{"formula": "Ag₆Pb₆Au₂BiSb", "sg": "#38", "xc": "DFT-PBE", "remark": "doubtful: it includes the strain energy of another functional's geometry", "enthalpy of mixing ΔH_mix from the Pmm2 end members Ag₃Pb₃AuSb and Ag₃Pb₃AuBi [meV/atom]": 1.584}